Simulation summary

r2SCAN meta-GGA run on ZnTe (No. 216), temperature: 300, grain: 20 finished: largest eigenvalue of κ_lat (r2SCAN, phonon BTE, T = 300 K) = 19.11 W/(m K), isotopically pure average lattice thermal conductivity at 300 K (r2SCAN, BTE) = 19.93 W/(m K), four-phonon scattering rate of heat-carrying phonons normalized to their total rate at 300 K (Boltzmann equation, r2SCAN functional) = 23.4 %, MFP below which phonons contribute 50% of κ_lat at 300 K (r²SCAN, BTE) = 454.6 nm, lattice thermal conductivity along the a axis at 300 K from the Boltzmann transport equation with r2SCAN = 19.11 W/(m K), lattice thermal conductivity along the b axis at 300 K (BTE, r2SCAN) = 19.11 W/(m K) [experiment: thermal conductivity 0.18 W/(cm K) (cubic, 300 K)]
r2SCAN meta-GGA run on Cd2OS (Pna21), temperature: 300 finished: largest eigenvalue of κ_lat (r2SCAN, phonon BTE, T = 300 K) = 4.29 W/(m K), isotopically pure average lattice thermal conductivity at 300 K (r2SCAN, BTE) = 3.91 W/(m K), four-phonon scattering rate of heat-carrying phonons normalized to their total rate at 300 K (Boltzmann equation, r2SCAN functional) = 19.1 %, MFP below which phonons contribute 50% of κ_lat at 300 K (r²SCAN, BTE) = 32.8 nm, lattice thermal conductivity along the a axis at 300 K from the Boltzmann transport equation with r2SCAN = 3.62 W/(m K), lattice thermal conductivity along the b axis at 300 K (BTE, r2SCAN) = 3.60 W/(m K)
r2SCAN meta-GGA run on LiH (Fm-3m) finished: largest eigenvalue of κ_lat (r2SCAN, phonon BTE, T = 300 K) = 22.56 W/(m K), increase in κL from natural abundance to isotopically pure at 300 K in r2SCAN = 19.4 %
r²SCAN+rVV10 run on CuIn₃Se₅ (No. 1) finished: largest eigenvalue of κ_lat (r2SCAN, phonon BTE, T = 300 K) = 3.62 W/(m K)
r2SCAN meta-GGA run on HgZnSeS (R3m) finished: largest eigenvalue of κ_lat (r2SCAN, phonon BTE, T = 300 K) = 2.43 W/(m K)
r2SCAN meta-GGA run on AgZnInSe₃ (No. 8) finished: largest eigenvalue of κ_lat (r2SCAN, phonon BTE, T = 300 K) = 2.12 W/(m K)
r2SCAN meta-GGA run on BeAl₂O₄ (No. 62) finished: largest eigenvalue of κ_lat (r2SCAN, phonon BTE, T = 300 K) = 34.40 W/(m K), increase in κL from natural abundance to isotopically pure at 300 K in r2SCAN = 0.55 %
r²SCAN+rVV10 run on CuGaSnS₄ (No. 74), temperature: 300 finished: largest eigenvalue of κ_lat (r2SCAN, phonon BTE, T = 300 K) = 5.75 W/(m K), isotopically pure average lattice thermal conductivity at 300 K (r2SCAN, BTE) = 5.44 W/(m K), four-phonon scattering rate of heat-carrying phonons normalized to their total rate at 300 K (Boltzmann equation, r2SCAN functional) = 8.1 %, MFP below which phonons contribute 50% of κ_lat at 300 K (r²SCAN, BTE) = 112.9 nm, lattice thermal conductivity along the a axis at 300 K from the Boltzmann transport equation with r2SCAN = 5.75 W/(m K), lattice thermal conductivity along the b axis at 300 K (BTE, r2SCAN) = 5.03 W/(m K)
r²SCAN+rVV10 run on La2OSe2 (P21/c) finished: largest eigenvalue of κ_lat (r2SCAN, phonon BTE, T = 300 K) = 2.88 W/(m K)
r²SCAN+rVV10 run on Ca2GeO4 (Pnma) finished: largest eigenvalue of κ_lat (r2SCAN, phonon BTE, T = 300 K) = 8.76 W/(m K), increase in lattice thermal conductivity on isotopic purification at 300 K (dispersion-corrected r2SCAN) = 2.04 %
r²SCAN+rVV10 run on SrSnI₄ (No. 12) finished: largest eigenvalue of κ_lat (r2SCAN, phonon BTE, T = 300 K) = 0.94 W/(m K)
r²SCAN+rVV10 run on AgCdGaTe₃ (No. 8) finished: largest eigenvalue of κ_lat (r2SCAN, phonon BTE, T = 300 K) = 1.88 W/(m K)